{"formula": "Al2Ru", "sg": "I4/mmm, tetragonal", "case": "+0.75% biaxial strain in the (100) plane", "xc": "r²SCAN", "E_strain [meV atom⁻¹]": 1.614, "mean biaxial stress (tension positive) [GPa]": 2.602}
{"formula": "Au5Mo", "sg": "P-62m, hexagonal", "case": "-1% biaxial strain in the (0001) plane", "xc": "MACE-MPA-0 (machine-learned potential)", "E_strain [meV atom⁻¹]": 2.238, "mean biaxial stress (tension positive) [GPa]": -2.102}
{"formula": "GaCu2Sc2", "sg": "P4/mbm, tetragonal", "case": "+2.4% uniaxial strain along [110], other dimensions held", "xc": "PET-OMat-S (machine-learned potential)", "E_strain [meV atom⁻¹]": 4.047, "longitudinal stress in uniaxial tension (+) or compression (−) [GPa]": 3.104}
{"formula": "Mn4NbTi3", "sg": "Pmmm, orthorhombic", "case": "+6.75% shear strain between [010] and [100]", "xc": "PET-OMat-S (machine-learned potential)", "E_strain [meV atom⁻¹]": 9.873, "τ [GPa]": 3.524}
{"formula": "ZnS", "sg": "P6_3mc, hexagonal", "case": "+2.25% uniaxial strain along [1-100], other dimensions held", "xc": "PET-MAD-S 1.6 (machine-learned potential)", "E_strain [meV atom⁻¹]": 3.750, "longitudinal stress in uniaxial tension (+) or compression (−) [GPa]": 2.724}
{"formula": "SnRhTe", "sg": "P2_1/c, monoclinic", "case": "+3% biaxial strain in the (010) plane, other dimensions held", "xc": "r²SCAN", "E_strain [meV atom⁻¹]": 26.98, "mean biaxial stress (tension positive) [GPa]": 6.016}
{"formula": "LaFCl2", "sg": "P6_3/mmc, hexagonal", "case": "+1.6% biaxial strain in the (0001) plane, other dimensions held", "xc": "SevenNet-l3i5+D3(BJ) (machine-learned potential)", "E_strain [meV atom⁻¹]": 5.530, "mean biaxial stress (tension positive) [GPa]": 2.238}
{"formula": "Ni3Tl2Se4", "sg": "Fmmm, orthorhombic", "case": "+3.6% shear strain between [010] and [100]", "xc": "optB88-vdW", "E_strain [meV atom⁻¹]": 1.365, "τ [GPa]": 0.486}
{"formula": "MoNb", "sg": "Pm-3m, cubic", "case": "-3% uniaxial strain along [110]", "xc": "PET-OMAD-S (machine-learned potential)", "E_strain [meV atom⁻¹]": 6.627, "longitudinal stress in uniaxial tension (+) or compression (−) [GPa]": -4.417}
{"formula": "Ta6V2HfC6", "sg": "Immm, orthorhombic", "case": "-1.2% biaxial strain in the (010) plane", "xc": "PET-OMAD-S (machine-learned potential)", "E_strain [meV atom⁻¹]": 5.329, "mean biaxial stress (tension positive) [GPa]": -5.840}
{"formula": "Sn5CdTe6", "sg": "C2/m, monoclinic", "case": "+3% biaxial strain in the (001) plane", "xc": "BEEF-vdW", "E_strain [meV atom⁻¹]": 9.624, "mean biaxial stress (tension positive) [GPa]": 1.520}
{"formula": "InSb", "sg": "Pmna, orthorhombic", "case": "-3% uniaxial strain along [001]", "xc": "PBEsol", "remark": "doubtful", "E_strain [meV atom⁻¹]": 7.177}